Computed values

When the (210) face of CaMgPd (Pnma) is calculated with r2SCAN, the specific surface energy is 0.8 J/m2.

We ran PBEsol on the (110) face of domeykite (Cu₃As) and found that its specific surface energy is 0.9 J/m2.

We ran r²SCAN+rVV10 on the (111) face of ScTaRu₂ (Fm3̄m) and found that its specific surface energy is 3.1 J/m2.

We ran r2SCAN on the (001) face of HfVAs (Pnma) and found that its specific surface energy is 2.1 J/m2.